r2SCAN+U predicts that NbO₁₀V₃ in P4, tetragonal (temperature: 300) has a lattice thermal conductivity in its best direction at 300 K by the Boltzmann equation in r2SCAN+U of 4.71 W/(m K), a mean lattice thermal conductivity with one isotope of each element at 300 K by the Boltzmann equation in r2SCAN+U of 3.77 W/(m K), a share of the heat-carrying phonons' scattering that is by four-phonon collisions at 300 K by the Boltzmann equation in r2SCAN+U of 10.0 %, a free path beyond which half of the heat is carried at 300 K by the Boltzmann equation in r2SCAN+U of 18.0 nm, a lattice thermal conductivity along a at 300 K by the Boltzmann equation in r2SCAN+U of 4.71 W/(m K) and a lattice thermal conductivity along b at 300 K by the Boltzmann equation in r2SCAN+U of 4.71 W/(m K). HSE06 hybrid DFT predicts that DyLaO₅S₂Ti₂ in I4mm, tetragonal (remark: 4f levels left out) has a calculated band gap of 1.9 eV. Boltzmann equation in the hybrid HSE06 predicts that CrNdOS₂ in C2/m, monoclinic (remark: without scattering by spins) has a ratio of the best direction's lattice thermal conductivity to the worst's at 300 K by the Boltzmann equation in HSE06 of 1.97, a lattice thermal conductivity in its worst direction at 300 K by the Boltzmann equation in HSE06 of 6.11 W/(m K) and a mean lattice thermal conductivity in HSE06 at 300 K of 8.4 W/(m K). r2SCAN meta-GGA gives Li₃Na₄Se in P4/nmm, tetragonal (remark: the magnetic order is undecided) a largest atomic moment of 0.05 μB, a magnetisation of 0.02 T and a size of the spin polarisation at Fermi level of 8 %.